Computed values

DFT-HSE06 predicts that a Ni interstitial (Ni_i) in GeAsSe (Pnna) has a nearest-neighbour Ni–Se distance, charge state +2 of 2.44 Å, a nearest-neighbour Ni–As distance, charge state +1 of 2.36 Å and a nearest-neighbour Ni–Ge distance, charge state 0 of 2.27 Å.